First-principles data

Crystal  Symmetry  Functional  Average distance d_avg from Cr to the 8 nearest atoms [Å]
Ti2V10Cr3Mo  Pmmm  r2SCAN meta-GGA  2.576